DFT results

In2Al5As6Sb (R3m)
functional: DFT (PBEsol)
lowest optical phonon at the zone centre (negative if imaginary): 25.66 cm⁻¹